First-principles data

In₃NAs₂ (P3m1), As-site S (site 2 of 2), 12.5% S doping by DFT-PBEsol => mean density of states in a window of roughly ±0.4 eV centred on E_F 0.123 states/eV per atom
LiPtAl₂ (Fm3̄m) by revTPSS => mean density of states in a window of roughly ±0.4 eV centred on E_F 0.213 states/eV per atom
molybdenum monocarbide (MoC) (P6₃/mmc), Mo-site Sb, substitution level 1/18 by DFT-PBEsol => mean density of states in a window of roughly ±0.4 eV centred on E_F 0.338 states/eV per atom
zinc blende SnGe, neutral vacant Ge site, 32-site supercell by DFT-r2SCAN => mean density of states in a window of roughly ±0.4 eV centred on E_F 0.228 states/eV per atom
WN (P63mc) by DFT-PBE => mean density of states in a window of roughly ±0.4 eV centred on E_F 0.655 states/eV per atom
GaB₂As₃ (P3m1), Ga-site Si (site 2 of 2), 25% Si doping by WC => mean density of states in a window of roughly ±0.4 eV centred on E_F 0.196 states/eV per atom
Ta2CoNiSi2 (R3m), neutral Ni-on-Si antisite (next to 3 Co and 1 Ni), 24-atom cell by DFT-PBEsol => mean density of states in a window of roughly ±0.4 eV centred on E_F 0.158 states/eV per atom
Ti₂MoCN₂ (P6̄m2) by DFT-PBE => mean density of states in a window of roughly ±0.4 eV centred on E_F 0.564 states/eV per atom
Ta₂Sn₂Se₇S, 2D sheet by DFT-PBEsol => mean density of states in a window of roughly ±0.4 eV centred on E_F 0.336 states/eV per atom, E_mix (reference: TaSnS₄ and TaSnSe₄ sheets of the same type) -4.327 meV atom⁻¹
Be₂Ir₄GaAl (R3̄m), Al-site Si, substitution level 1/4 by DFT-PBEsol (remark: doubtful: the average over energy may be far from the value at the Fermi level itself, and can even change the other way) => mean density of states in a window of roughly ±0.4 eV centred on E_F 0.246 states/eV per atom
PtCoO₂ delafossite by DFT-PBEsol (remark: doubtful) => mean density of states in a window of roughly ±0.4 eV centred on E_F 0.241 states/eV per atom
TiNbC₂ (R3̄m), Ti-site W, substitution level 1/7 by DFT-PBEsol => mean density of states in a window of roughly ±0.4 eV centred on E_F 0.326 states/eV per atom